Task: estimate the PET-MAD-S 1.6 (machine-learned potential) result for NaCuTiN2 (P-4m2) (remark: without LO-TO splitting).
Answer: highest zone-center phonon frequency 528 cm-1

Task: estimate the DFT (PBE) result for Ga4N3As (Pmm2, No. 25).
Answer: volume 14 Å³/atom

Q: What does DFT (PBE) give for BaPbZr2O6 (Pm)?
A: The hole mass (harmonic mean over directions) is 0.684 m_e.

Task: estimate the r2SCAN meta-GGA result for Na2NiV2F14 (C2/m).
Answer: net magnetic moment 0.1 μB/atom

Task: estimate the DFT (PBEsol) result for RuCoSi2Sb2 (R3m) (-1% biaxial strain in the (0001) plane).
Answer: density of states within about 0.2 eV of the Fermi level 0.324 states/eV per atom, energy relative to the unstrained cell 0.753 meV/atom and mean in-plane stress, positive in tension -0.397 GPa

Task: estimate the r2SCAN meta-GGA result for AlGaZnSe4 (I-4, No. 82).
Answer: lowest optical phonon at the zone centre (negative if imaginary) 82.85 cm⁻¹, mean electronic relative permittivity 6.147, long-wavelength refractive index (mean over directions) 2.479 and birefringence (extraordinary less ordinary index) 0.031

Q: What does DFT (PBE) give for YbNaS2 (R-3m, No. 166)?
A: The static dielectric constant is 14.

Q: What does WC give for ZrSiGeC (R3m, No. 160)?
A: The density of states at the Fermi level is 0.296 states/eV per atom and the mean Fermi velocity is 5.217 10⁵ m/s.